DFT results

We ran DFT-HSE06 on MgCu2SiSSe3 (#8) (Cm ordered phase, 50% dissimilar pairs) and found that its ΔHf is -0.71 eV/atom.
In the lab, Sb2O3 (Pccn) shows a formation enthalpy of -708.6 kJ/mol (valentinite, 298.15 K). When beta-antimony(III) oxide is calculated with r2SCAN+rVV10 (remark: doubtful: it includes the strain energy of another functional's geometry), the ΔHf is -1.51 eV/atom.
We ran DFT (LDA) on KNa2VO4 (I-42m) (remark: doubtful: it includes the strain energy of another functional's geometry) and found that its ΔHf is -2.39 eV/atom.
We ran BEEF-vdW on Sc2MnNi2 (#71) (remark: not the ground state) and found that its ΔHf is -0.35 eV/atom.
When TiNbO4 (#119) is calculated with DFT-PBEsol, the ΔHf is -2.88 eV/atom.
As measured, Cr2Al (C11, I4/mmm) has a formation enthalpy of -32.7 kJ/mol. We ran MACE-MPA-0 (machine-learned potential) on Cr2Al (I4/mcm) and found that its ΔHf is 0.32 eV/atom.
We ran RPA@r2SCAN on Ti6IrNi (#200) and found that its ΔHf is -0.33 eV/atom.
We ran DFT-PBEsol on LiBSe2 (#122) and found that its ΔHf is -0.57 eV/atom.
When Ni3PdPt4Ga4 (Cm) is calculated with DFT-PBEsol, the ΔHf is -0.44 eV/atom.
Experiment gives HfN (B1, Fm-3m) a formation enthalpy of -88.2 kcal/mol, or -1.91 eV/atom (298 K). We ran RPA@r2SCAN on HfN (hafnium nitride) (#216) and found that its ΔHf is -1.43 eV/atom.
When YTiPd6 (Pmm2) is calculated with DFT-PBEsol, the ΔHf is -0.68 eV/atom.
We ran DFT-r2SCAN on Pt3Cu5 (#119) and found that its ΔHf is -0.16 eV/atom.
We ran DFT-HSE06 on YRh2Si2 (#139) and found that its ΔHf is -1.34 eV/atom.
When BaSrSn2Cl12 (#166) is calculated with DFT-r2SCAN (remark: doubtful: it includes the strain energy of another functional's geometry), the ΔHf is -1.72 eV/atom.
We ran DFT-r2SCAN on CoPtNiSi3 (#25) and found that its ΔHf is -0.31 eV/atom.
When ZrTiAg8 (#12) is calculated with DFT (LDA) (remark: doubtful: it includes the strain energy of another functional's geometry), the ΔHf is -0.03 eV/atom.